DFT results

DFT-r2SCAN gives interstitial Si in alpha-quartz SiO2 (P3221) (charge +2, C1 symmetry) (remark: further local modes may be missing) a smallest bond length r(Si–O) at the defect centre of 1.615 Å and a net integrated spin magnetization of 0 Bohr magnetons.
r²SCAN+rVV10 gives a surface Si atom (bonded to O and Si, and to 2 O of the adsorbate; 0.4 Å below the adsorbate-free surface's top heavy atom) beside reacted RuO4 (split into O2Ru (on Si) and 2 × O (on Si)) on Si(100)-(2×1) with every dimer capped by one OH and one H, the OH groups aligned on one side of the row (adsorbed at a surface density of 0.85 × 10¹⁴ per cm²) (remark: other products may be lower) a d_Si-O of 1.63 Å, an internuclear distance of the silicon-silicon bond of 2.41 Å, a d_min(Si_surf–O_ads) of 1.63 Å and a maximum Si–O bond distance to the adsorbate of 1.68 Å.
DFT-r2SCAN gives Si at the Y position paired with Al at the Y position in cubic Y2O3 (defect charge -1, C1 point symmetry) (remark: the structure may be metastable in r2SCAN) a smallest bond length r(Si–O) at the defect centre of 1.726 Å, a mean separation of the defect's aluminum atom from 3 neighbouring oxygen atoms of 1.817 Å and a net integrated spin magnetization of 0 Bohr magnetons.
RPBE at r²SCAN's lattice gives Si on Hf's site next to interstitial Cu in monoclinic HfO2 (P21/c) (charge +1, C1 symmetry) (remark: the structure may be metastable in r2SCAN) a smallest bond length r(Si–O) at the defect centre of 1.682 Å.